Simulation summary

PBEsol gives Al3Ba2In in Cm a mean distance from the Al site to its 4 nearest neighbours of 2.850 Å.
r2SCAN+D3(BJ) gives Al2S3 in C2/m a mean distance from the Al site to its 4 nearest neighbours of 2.258 Å.
HSE06 gives AgAlMgTe3 in Cm a mean distance from the Al site to its 4 nearest neighbours of 2.648 Å.
PBEsol predicts that Cs2AuAlH6 in Cm has a mean distance from the Al site to its 4 nearest neighbours of 1.644 Å.